Simulation summary

Crystal, Space group, System, Method, Remark, "Distance from the Ba atom to its nearest neighbour, Si (charge +1) [Å]", Displacement of the Ba atom from the lattice site (charge +1) [Å]
tetragonal ordered Ge0.25Si0.75, P-4m2, "barium at the germanium position, an ordered alloy", HSE, this charge state isn't settled, 3.13, 0.91